First-principles data

* ZrSiC2 (#26): PET-MAD-S 1.6 (machine-learned potential) shear modulus (Hill average) 54.82 GPa, Young's modulus (Hill average) 147.9 GPa, Poisson's ratio (Hill average) 0.349, longitudinal speed of sound in a polycrystal 7.190 km/s, transverse speed of sound in a polycrystal 3.466 km/s, elastic Debye temperature 492.8 K
* Cd3PbS2Te2 (R3m): DFT (PBEsol) (remark: without LO-TO splitting) top optical phonon 251 cm⁻¹
* Tl2WBr6 (#225): HSE06 hybrid DFT lowest optical phonon at the zone centre (negative if imaginary) -245.5 cm⁻¹
* cesium tellurate (Cs2TeO4) (#139): SevenNet-0 (machine-learned potential) (remark: doubtful: it relaxed to a cell whose proportions differ from the given one's by over 8%) bulk modulus 24 GPa
* Ta3Ni4 (#139), under uniaxial strain of -1% in the [100] direction: EAM (force field) energy relative to the unstrained cell -0.280 meV/atom, uniaxial stress, positive in tension 0.584 GPa
* Cd3Sn3S4Se2 (#12): r2SCAN meta-GGA mean electron mass 0.21 electron masses
* ordered Hg0.5Mg0.5Se (#36), same cell size and shape as CdMgSe2: HSE06 hybrid DFT calculated smallest direct gap 1.251 eV
* ordered HgGeP0.5As1.5 (#5): SG4 volume 24.2 Å³ per atom
* HfZr2Se6 (#163), +2% (0001) biaxial strain, out-of-plane dimension fixed: HSE12s calculated smallest direct gap 1.826 eV
* Nb2MoO8 (#35), biaxial ε∥ = +2%, (001) plane: r2SCAN meta-GGA calculated band gap 1.48 eV
* CsCd4N2As (P4/mmm): WC volume 21.8 Å³ per atom
* tribromofluoromethane (CBr3F) (#62), under 1.5 GPa pressure: rVV10 (remark: doubtful) hole mass (harmonic mean over directions) 2.523 m_e